Relaxed structures from a DFT study of these cases:
- a layer of atomic H on the ferromagnetic Co(0001) surface; 10.5 H atoms/nm²
- subsurface interstitial H under the ferromagnetic Co(0001) surface
- inward diffusion of H at the ferromagnetic Co(0001) surface
- outward diffusion of H at the ferromagnetic Co(0001) surface
- the transition state for diffusion of H into the ferromagnetic Co(0001) surface

They can include metastable forms, forms that only their symmetry keeps from distorting, and reference structures, such as a clean host or a free molecule. Many lattices were held, and may come from another functional. Learned potentials proposed many of the starting structures, and made any amorphous part.

A slab (54 Co and 5 H atoms, net moment 83.8 μB), relaxed in rev-vdW-DF2 with the first 18 atoms held:
59
Lattice="7.4199 0 0 -3.7099 6.4258 0 0 0 23.5" pbc="T T F"
Co 0 1.428 5.5
Co 2.473 1.428 5.5
Co 4.947 1.428 5.5
Co -1.237 3.57 5.5
Co 1.237 3.57 5.5
Co 3.71 3.57 5.5
Co -2.473 5.712 5.5
Co 0 5.712 5.5
Co 2.473 5.712 5.5
Co 1.237 0.714 7.497
Co 3.71 0.714 7.497
Co 6.183 0.714 7.497
Co 0 2.856 7.497
Co 2.473 2.856 7.497
Co 4.947 2.856 7.497
Co -1.237 4.998 7.497
Co 1.237 4.998 7.497
Co 3.71 4.998 7.497
Co 0 1.429 9.512
Co 2.473 1.429 9.517
Co 4.947 1.429 9.511
Co -1.236 3.572 9.515
Co 1.237 3.569 9.516
Co 3.71 3.569 9.516
Co -2.472 5.712 9.515
Co -0.002 5.711 9.514
Co 2.474 5.712 9.512
Co 1.233 0.71 11.492
Co 3.714 0.711 11.489
Co 6.184 0.714 11.495
Co -0.005 2.857 11.494
Co 2.475 2.856 11.503
Co 4.953 2.856 11.494
Co -1.237 4.996 11.5
Co 1.235 5.002 11.491
Co 3.713 5.002 11.494
Co -0.002 1.428 13.523
Co 2.47 1.353 13.487
Co 4.95 1.428 13.514
Co -1.234 3.567 13.527
Co 1.176 3.603 13.49
Co 3.778 3.606 13.489
Co -2.477 5.719 13.525
Co 0.003 5.716 13.512
Co 2.474 5.717 13.513
H 2.479 2.857 14.078
Co 1.226 0.706 15.511
Co 3.721 0.701 15.466
Co 6.173 0.702 15.467
Co -0.012 2.868 15.513
Co 4.967 2.854 15.509
Co -1.233 5.007 15.467
Co 1.236 5.006 15.451
Co 3.703 4.992 15.477
Co 2.481 2.864 15.659
H 3.76 2.141 16.508
H 1.221 2.162 16.512
H -1.235 3.596 16.489
H 3.696 6.387 16.457

A slab (54 Co and 5 H atoms, net moment 83.8 μB), relaxed in rev-vdW-DF2 with the first 18 atoms held:
59
Lattice="7.4199 0 0 -3.7099 6.4258 0 0 0 23.5" pbc="T T F"
Co 0 1.428 5.5
Co 2.473 1.428 5.5
Co 4.947 1.428 5.5
Co -1.237 3.57 5.5
Co 1.237 3.57 5.5
Co 3.71 3.57 5.5
Co -2.473 5.712 5.5
Co 0 5.712 5.5
Co 2.473 5.712 5.5
Co 1.237 0.714 7.497
Co 3.71 0.714 7.497
Co 6.183 0.714 7.497
Co 0 2.856 7.497
Co 2.473 2.856 7.497
Co 4.947 2.856 7.497
Co -1.237 4.998 7.497
Co 1.237 4.998 7.497
Co 3.71 4.998 7.497
Co 0 1.428 9.513
Co 2.472 1.429 9.513
Co 4.946 1.43 9.512
Co -1.238 3.57 9.516
Co 1.237 3.569 9.512
Co 3.711 3.57 9.517
Co -2.474 5.711 9.516
Co -0.002 5.712 9.512
Co 2.475 5.711 9.514
Co 1.237 0.71 11.495
Co 3.711 0.714 11.493
Co 6.18 0.713 11.495
Co -0.003 2.859 11.493
Co 2.477 2.856 11.496
Co 4.947 2.857 11.499
Co -1.238 4.997 11.498
Co 1.237 5 11.492
Co 3.712 4.997 11.5
Co -0.03 1.41 13.487
Co 2.499 1.41 13.496
Co 4.946 1.427 13.514
Co -1.238 3.573 13.515
Co 1.239 3.605 13.484
Co 3.716 3.568 13.52
Co -2.474 5.712 13.522
Co 0.002 5.715 13.507
Co 2.473 5.714 13.51
H 1.216 2.166 14.47
Co 1.236 5.008 15.444
Co 1.235 0.687 15.533
Co 3.725 0.7 15.464
Co 6.171 0.699 15.472
Co -0.019 2.882 15.524
Co 2.495 2.866 15.524
Co 4.962 2.861 15.493
Co -1.234 5.005 15.469
Co 3.702 4.986 15.466
H 1.241 2.194 16.505
H 3.733 2.171 16.458
H -1.22 3.578 16.497
H 3.713 6.38 16.463
